compound  symmetry  theory  result
monoclinic ordered Bi2Te0.5S2.5  C2/m  HSE06 hybrid DFT  theoretical energy gap 1.03 eV
åkermanite-type Ba2MnGe2O7  -  r2SCAN meta-GGA  ΔEf -2.42 eV atom⁻¹
FeB-type titanium monosilicide(210) surface  -  r2SCAN meta-GGA  ΔE_ads of undissociated CH4 at the r²SCAN level -0.16 eV
orthorhombic MnFe6Co5(111) surface  Cmmm  r2SCAN meta-GGA  surface energy 2.75 J/m²